Computed values

Within DFT (r2SCAN), a Ta<sub>4</sub>MoC<sub>4</sub>(100) slab in No. 87 (13.8 Å slab) is found to have an electron work function of 3.61 eV. Si at the C position (6-fold site) in UCrC<sub>2</sub> in No. 62 (1 of 16 replaced) was studied in hybrid DFT (HSE06) (remark: doubtful: it includes the strain energy of another functional's geometry), where its substitutional energy equals 2.44 eV.